DFT results

Crystal, Case, Functional, Remark, Heat of solution relative to bulk Li [eV], Solution energy relative to a free Li atom [eV]
Li interstitial in a-Sc2O3, "total charge +1, E_F halfway between the band edges, sample mean over cells with the metal at each cell's lowest-energy site", r2SCAN+rVV10 on r2SCAN geometries, not checked against measurements; a learned potential made the glass, -2.04, -3.66